| Crystal | Space group | Case | Functional | Result | experimental value |
|---|---|---|---|---|---|
| (100) monoclinic gallia surface | - | film thickness 17.9 Å | DFT-LDA | computed minimum direct band gap 2.084 eV | bulk Ga2O3 (β, C2/m): smallest direct gap 4.9 eV (ARPES) |
| BAlNP | R3m | (11-20) surface, 6.3 Å film | HSE06@PBE | EA 3.5 eV | - |